Computed values

Task: estimate the DFT (PBE) result for Ni2PCl in P-4m2 (+3% biaxial strain in the (001) plane).
Answer: volume 16.5 Å3/atom